Calculated properties

NbTi2N3(001) surface (Immm), film thickness 9.1 Å by DFT-PBE → DOS within ~0.2 eV of E_F 0.428 states/eV per atom
PdNiSi2 (Pmn21), (010) surface, 16.1 Å film by vdW-DF → DOS within ~0.2 eV of E_F 0.417 states/eV per atom
AlFe2W (Fm-3m) by DFT-PBE (remark: not the ground state) → DOS within ~0.2 eV of E_F 0.794 states/eV per atom, ⟨v_F⟩ 1.831 10⁵ m/s, electron spin polarization in an energy window around E_F 89.75 %, maximum site-projected spin moment 0.532 μ_B
Cd2BaSb2 (P-3m1) by DFT (LDA) (remark: doubtful) → DOS within ~0.2 eV of E_F 0.038 states/eV per atom
Zn2AuNi2Ti(110) surface (P4mm), film thickness 8.4 Å by DFT-PBE → DOS within ~0.2 eV of E_F 0.682 states/eV per atom, electron spin polarization in an energy window around E_F 2.56 %, maximum site-projected spin moment 0.146 μ_B
Cu2ThSi2(100) surface (P4/nmm), film thickness 4.1 Å by DFT-r2SCAN (remark: doubtful) → DOS within ~0.2 eV of E_F 0.577 states/eV per atom
HfTi2CN2(110) surface (I4/mmm), film thickness 8.9 Å by DFT (LDA) → DOS within ~0.2 eV of E_F 0.317 states/eV per atom
vanadium(III) chloride (R-3) by DFT (LDA) → DOS within ~0.2 eV of E_F 0.979 states/eV per atom, electron spin polarization in an energy window around E_F 100 %, maximum site-projected spin moment 1.777 μ_B
CrB-type NbB (Cmcm), (001) surface, 7.9 Å film by DFT-r2SCAN (remark: doubtful) → DOS within ~0.2 eV of E_F 0.259 states/eV per atom
fcc silver(001) surface, film thickness 6.1 Å by DFT (LDA) → DOS within ~0.2 eV of E_F 0.345 states/eV per atom
NiIrSi2(100) surface (Pmn2_1), film thickness 7.0 Å by vdW-DF-C09 → DOS within ~0.2 eV of E_F 0.504 states/eV per atom
L11 CuNi(11-20) surface, film thickness 3.8 Å by DFT-PBEsol → DOS within ~0.2 eV of E_F 0.998 states/eV per atom, electron spin polarization in an energy window around E_F -62.65 %, maximum site-projected spin moment 0.657 μ_B
NiFe2 (P-3m1) by DFT-PBEsol → DOS within ~0.2 eV of E_F 1.269 states/eV per atom, ⟨v_F⟩ 2.576 10⁵ m/s, electron spin polarization in an energy window around E_F -70.60 %, maximum site-projected spin moment 2.567 μ_B
HfNbC2 (R-3m), (10-10) surface, 5.5 Å film by DFT-r2SCAN → DOS within ~0.2 eV of E_F 0.531 states/eV per atom
CuAl2(11-20) surface (P-3m1), film thickness 7.1 Å by DFT-PBEsol (remark: doubtful) → DOS within ~0.2 eV of E_F 0.494 states/eV per atom
TaC (P63/mmc), (11-20) surface, 3.7 Å film by DFT-PBE → DOS within ~0.2 eV of E_F 0.603 states/eV per atom
hexagonal molybdenum phosphide(11-20) surface, film thickness 4.8 Å by WC (remark: doubtful) → DOS within ~0.2 eV of E_F 0.400 states/eV per atom
NiFe4(110) surface (I4/m), film thickness 13.3 Å by DFT-PBEsol → DOS within ~0.2 eV of E_F 1.108 states/eV per atom, electron spin polarization in an energy window around E_F -56.84 %, maximum site-projected spin moment 2.925 μ_B
ferrous chloride (P4_2/mnm) by DFT-PBE (remark: not the ground state; doubtful) → DOS within ~0.2 eV of E_F 1.183 states/eV per atom
CuAgSrSi(11-20) surface (R3m), film thickness 8.4 Å by DFT-PBEsol → DOS within ~0.2 eV of E_F 0.315 states/eV per atom
V2AlC MAX phase (P63/mmc) by DFT-r2SCAN → DOS within ~0.2 eV of E_F 0.543 states/eV per atom
NbTiHfN3(110) surface (I4mm), film thickness 4.4 Å by DFT-PBEsol → DOS within ~0.2 eV of E_F 0.501 states/eV per atom
potassium(110) surface (Im-3m), film thickness 14.8 Å by DFT-r2SCAN → DOS within ~0.2 eV of E_F 0.753 states/eV per atom
ZrSnSe4 (P2/m), sheet, 3 layers by DFT (LDA) → DOS within ~0.2 eV of E_F 0.265 states/eV per atom